First-principles data

reaction RuCp2* → Ru(cyclo[CCHCHCHCH])(Cp)* + H* on Ru(0001) precovered with 5.0 O per nm², 1.59 nm² cell / rev-vdW-DF2 / C-H distance in the transition state (breaking bond): 1.56 Å / magnitude of the transition state's imaginary frequency (rigid slab): 797 cm-1 / net Bader charge on the adsorbate in the transition state: 0.02 e / zero-point correction to the forward barrier: -0.18 eV
elementary step CH$_{2}$* + O* → CH* + OH* on Mo(110) / rev-vdW-DF2 / C-H distance in the transition state (breaking bond): 1.57 Å / H-O distance in the transition state (forming bond): 1.24 Å / magnitude of the transition state's imaginary frequency (rigid slab): 1448 cm-1 / net Bader charge on the adsorbate in the transition state: -1.69 e / zero-point correction to the forward barrier: -0.09 eV
elementary step C$_{2}$H$_{5}$* + O* → CH$_{3}$CH* + OH* on Rh(211) / rev-vdW-DF2 / C-H distance in the transition state (breaking bond): 1.33 Å / H-O distance in the transition state (forming bond): 1.27 Å / magnitude of the transition state's imaginary frequency (rigid slab): 1381 cm-1 / net Bader charge on the adsorbate in the transition state: -0.72 e / zero-point correction to the forward barrier: -0.17 eV
the reaction CCHCH2CCCH2CH2CO* → CCHCHCCCH2CH2CO* + H* on Ir(211) / rev-vdW-DF2 / C-H distance in the transition state (breaking bond): 1.46 Å / magnitude of the transition state's imaginary frequency (rigid slab): 705 cm-1 / net Bader charge on the adsorbate in the transition state: -1.03 e / zero-point correction to the forward barrier: -0.18 eV
the reaction CHCHCHCCHO* → CHCHCHCCO* + H* on Cu(111) / rev-vdW-DF2 / C-H distance in the transition state (breaking bond): 1.75 Å / magnitude of the transition state's imaginary frequency (rigid slab): 533 cm-1 / net Bader charge on the adsorbate in the transition state: -0.96 e / zero-point correction to the forward barrier: -0.19 eV
elementary step CHCHCHCHC* + O* → CHCCHCHC* + OH* on W(110) / rev-vdW-DF2 / C-H distance in the transition state (breaking bond): 1.69 Å / H-O distance in the transition state (forming bond): 1.32 Å / magnitude of the transition state's imaginary frequency (rigid slab): 1526 cm-1 / net Bader charge on the adsorbate in the transition state: -2.95 e / zero-point correction to the forward barrier: -0.16 eV
the reaction HCOOH* → COOH* + H* on Ni(111) / rev-vdW-DF2 / C-H distance in the transition state (breaking bond): 1.33 Å / magnitude of the transition state's imaginary frequency (rigid slab): 338 cm-1 / net Bader charge on the adsorbate in the transition state: -0.32 e / zero-point correction to the forward barrier: -0.12 eV